First-principles data

When Pd6CoNi2Sn3 [C2/m] is calculated with MACE-MPA-0 (machine-learned potential), the G$_{VRH}$ is 58.80 GPa, the E$_{Hill}$ is 155.0 GPa, the Hill-averaged Poisson ratio is 0.318, the isotropic aggregate V$_{P}$ is 4.593 km/s, the transverse acoustic velocity v$_{T}$ in polycrystalline form is 2.372 km/s and the θ$_{D}$ from elastic constants is 317.1 K.
When Pd3Ge4 [C2/m] is calculated with MACE-MPA-0 (machine-learned potential), the G$_{VRH}$ is 24.72 GPa, the E$_{Hill}$ is 68.81 GPa, the Hill-averaged Poisson ratio is 0.392, the isotropic aggregate V$_{P}$ is 4.110 km/s, the transverse acoustic velocity v$_{T}$ in polycrystalline form is 1.733 km/s and the θ$_{D}$ from elastic constants is 224.4 K.
When monoclinic gallium aluminum arsenide GaAlAs$_{2}$ [#12] (same cell size and shape as GaAlP$_{2}$) is calculated with r2SCAN meta-GGA, the G$_{VRH}$ is 45.04 GPa, the E$_{Hill}$ is 119.3 GPa, the Hill-averaged Poisson ratio is 0.324, the isotropic aggregate V$_{P}$ is 5.914 km/s and the transverse acoustic velocity v$_{T}$ in polycrystalline form is 3.016 km/s.
When PtHgF6 [R-3] (on the lattice of NiHgF6) is calculated with r2SCAN meta-GGA, the G$_{VRH}$ is 15.24 GPa, the E$_{Hill}$ is 43.12 GPa, the elastic stiffness c11 is 118.0 GPa, the elastic stiffness c12 is 82.42 GPa and the elastic stiffness c13 is 75.43 GPa.
When tetragonal intermetallic TiMn$_{2}$In [#123] is calculated with MACE-MPA-0 (machine-learned potential), the G$_{VRH}$ is 51.59 GPa, the E$_{Hill}$ is 131.5 GPa, the elastic stiffness c11 is 178.9 GPa, the elastic stiffness c12 is 52.32 GPa, the elastic stiffness c13 is 85.26 GPa and the elastic stiffness c33 is 98.30 GPa.
When ZrBi [P213] is calculated with PET-OMAD-S (machine-learned potential), the G$_{VRH}$ is 41.93 GPa, the E$_{Hill}$ is 109.2 GPa, the elastic stiffness c11 is 175.3 GPa, the elastic stiffness c12 is 50.40 GPa, the elastic stiffness c44 is 31.95 GPa and the Hill-averaged Poisson ratio is 0.302.
We ran MACE-MPA-0 (machine-learned potential) on tetragonal lanthanum copper phosphide La$_{2}$Cu$_{4}$P$_{3}$ [#119] and found that its G$_{VRH}$ is 40.72 GPa, its E$_{Hill}$ is 106.4 GPa, its elastic stiffness c11 is 159.2 GPa, its elastic stiffness c12 is 66.07 GPa, its elastic stiffness c13 is 51.44 GPa and its elastic stiffness c33 is 170.9 GPa.
When monoclinic Cd3 Hg1 S1 Se3 [#6] is calculated with PET-OMAD-S (machine-learned potential), the G$_{VRH}$ is 14.34 GPa, the E$_{Hill}$ is 39.46 GPa, the Hill-averaged Poisson ratio is 0.376, the isotropic aggregate V$_{P}$ is 3.432 km/s, the transverse acoustic velocity v$_{T}$ in polycrystalline form is 1.532 km/s and the θ$_{D}$ from elastic constants is 170.7 K.
We ran PET-OMAD-S (machine-learned potential) on TaNbC2 [C2/m] and found that its G$_{VRH}$ is 79.37 GPa, its E$_{Hill}$ is 214.4 GPa, its Hill-averaged Poisson ratio is 0.351, its isotropic aggregate V$_{P}$ is 6.011 km/s, its transverse acoustic velocity v$_{T}$ in polycrystalline form is 2.881 km/s and its θ$_{D}$ from elastic constants is 410.9 K.
When rhombohedral Ba1 Ca1 Se1 Te1 [#160] is calculated with PET-MAD-S 1.6 (machine-learned potential), the G$_{VRH}$ is 22.51 GPa, the E$_{Hill}$ is 56.81 GPa, the elastic stiffness c11 is 65.60 GPa, the elastic stiffness c12 is 23.30 GPa, the elastic stiffness c13 is 29.36 GPa and the elastic stiffness c33 is 63.03 GPa.
When tetragonal intermetallic YFeTl$_{5}$ [#139] is calculated with MACE-MPA-0 (machine-learned potential), the G$_{VRH}$ is 16.99 GPa, the E$_{Hill}$ is 44.82 GPa, the ω$_{max}$(Γ) of the simulation cell is 139.7 1/cm, the Hill-averaged Poisson ratio is 0.319, the isotropic aggregate V$_{P}$ is 2.420 km/s and the transverse acoustic velocity v$_{T}$ in polycrystalline form is 1.248 km/s.
We ran PET-OMat-S (machine-learned potential) on trigonal magnesium zinc selenide MgZn$_{3}$Se$_{4}$ [#156] and found that its G$_{VRH}$ is 23.48 GPa, its E$_{Hill}$ is 61.26 GPa, its elastic stiffness c11 is 85.96 GPa, its elastic stiffness c12 is 39.09 GPa, its elastic stiffness c13 is 30.35 GPa and its elastic stiffness c33 is 98.60 GPa.
We ran DFT (PBEsol) on RbNaRuF6 [P312] and found that its G$_{VRH}$ is 8.98 GPa, its E$_{Hill}$ is 23.73 GPa, its elastic stiffness c11 is 37.30 GPa, its elastic stiffness c12 is 20.69 GPa, its elastic stiffness c13 is 15.58 GPa and its elastic stiffness c33 is 26.56 GPa.
We ran r2SCAN meta-GGA on cubic cesium sodium gallium bromide Cs$_{2}$NaGaBr$_{6}$ [#225] and found that its G$_{VRH}$ is 11.57 GPa, its E$_{Hill}$ is 29.05 GPa, its elastic stiffness c11 is 37.25 GPa, its elastic stiffness c12 is 11.11 GPa and its elastic stiffness c44 is 10.66 GPa.
When V2Ti3Hf2N7 [R3m] is calculated with PET-OMat-S (machine-learned potential), the G$_{VRH}$ is 143.3 GPa, the E$_{Hill}$ is 362.1 GPa, the elastic stiffness c11 is 431.5 GPa, the elastic stiffness c12 is 152.2 GPa, the elastic stiffness c13 is 180.1 GPa and the elastic stiffness c33 is 413.3 GPa.
We ran MACE-MPA-0 (machine-learned potential) on monoclinic Ge6 S1 Te5 [#12] and found that its G$_{VRH}$ is 31.22 GPa, its E$_{Hill}$ is 77.55 GPa, its Hill-averaged Poisson ratio is 0.242, its isotropic aggregate V$_{P}$ is 3.942 km/s, its transverse acoustic velocity v$_{T}$ in polycrystalline form is 2.300 km/s and its θ$_{D}$ from elastic constants is 256.6 K.
When triclinic Ge1 In2 Sn1 Te4 [#1] is calculated with MACE-MPA-0 (machine-learned potential), the G$_{VRH}$ is 17.45 GPa, the E$_{Hill}$ is 45.62 GPa, the ω$_{max}$(Γ) of the simulation cell is 122.7 1/cm, the E − E(P2/m ordering) is 0.073 meV per atom, the Hill-averaged Poisson ratio is 0.307 and the isotropic aggregate V$_{P}$ is 3.144 km/s.
When cubic lithium molybdenum oxide Li$_{2}$MoO$_{4}$ [#227] is calculated with DFT (PBEsol), the G$_{VRH}$ is 38.44 GPa, the E$_{Hill}$ is 97.87 GPa, the elastic stiffness c11 is 107.3 GPa, the elastic stiffness c12 is 54.17 GPa and the elastic stiffness c44 is 49.25 GPa.
When rhombohedral gallium carbide Ga$_{4}$C$_{3}$ [#166] (same cell size and shape as Al$_{4}$C$_{3}$) is calculated with SevenNet-0 (machine-learned potential), the G$_{VRH}$ is 59.07 GPa, the E$_{Hill}$ is 158.6 GPa, the elastic stiffness c11 is 288.0 GPa, the elastic stiffness c12 is 168.4 GPa, the elastic stiffness c13 is 94.39 GPa and the elastic stiffness c33 is 242.3 GPa.
When tetragonal intermetallic CsSrBi [#129] is calculated with DFT-LDA, the G$_{VRH}$ is 7.21 GPa, the E$_{Hill}$ is 18.94 GPa, the elastic stiffness c11 is 30.58 GPa, the elastic stiffness c12 is 6.53 GPa and the elastic stiffness c13 is 12.63 GPa.
We ran MACE-MPA-0 (machine-learned potential) on trigonal zirconium niobium indium carbide Zr$_{3}$NbIn$_{2}$C$_{2}$ [#156] and found that its G$_{VRH}$ is 75.26 GPa, its E$_{Hill}$ is 190.8 GPa, its elastic stiffness c11 is 240.7 GPa, its elastic stiffness c12 is 93.65 GPa, its elastic stiffness c13 is 82.36 GPa and its elastic stiffness c33 is 235.9 GPa.
When tetragonal lanthanum platinum boride LaPt$_{3}$B [#99] is calculated with PET-OMat-S (machine-learned potential), the G$_{VRH}$ is 53.74 GPa, the E$_{Hill}$ is 145.1 GPa, the elastic stiffness c11 is 218.7 GPa, the elastic stiffness c12 is 131.6 GPa, the elastic stiffness c13 is 130.4 GPa and the elastic stiffness c33 is 223.8 GPa.
When trigonal zinc iridium bromide ZnIrBr$_{6}$ [#147] is calculated with PET-OMAD-S (machine-learned potential), the G$_{VRH}$ is 6.15 GPa, the E$_{Hill}$ is 15.94 GPa, the ω$_{max}$(Γ) of the simulation cell is 238.2 1/cm and the Hill-averaged Poisson ratio is 0.296.
We ran PET-OMat-S (machine-learned potential) on monoclinic strontium lead telluride SrPb$_{5}$Te$_{6}$ [#12] and found that its G$_{VRH}$ is 18.49 GPa, its E$_{Hill}$ is 47.65 GPa, its Hill-averaged Poisson ratio is 0.289, its isotropic aggregate V$_{P}$ is 2.925 km/s, its transverse acoustic velocity v$_{T}$ in polycrystalline form is 1.595 km/s and its θ$_{D}$ from elastic constants is 160.4 K.